DFT results

We ran HSE06 hybrid DFT on Br substituting for S in free-standing monolayer 1T-PtS2 (remark: such values missed their lab check) and found that its donor level (+/0) above Ev is 1.36 eV, its donor level (+/0) below Ec is 1.33 eV, its (+1/0) transition level referenced to vacuum is -5.66 eV, its acceptor level (0/−) above Ev is 2.39 eV, its acceptor level (0/−) below Ec is 0.30 eV and its (0/-1) transition level referenced to vacuum is -4.63 eV.
We ran HSE06 ΔSCF on an O atom (bonded to 1 Ga at 1.86 Å and 2 Hf at 2.02 to 2.13 Å; 0.7 Å into the amorphous HfO2 from the interface) in a stack of non-crystalline HfO2 layer over a non-crystalline InGaZnO4 underlayer (remark: atoms' shifts narrowly missed their lab check; one small model of the interface; the band offset between the layers probably has the wrong sign) and found that its O 1s core-level shift with respect to the mean binding energy in the a-InGaZnO4 interior is 0.32 eV.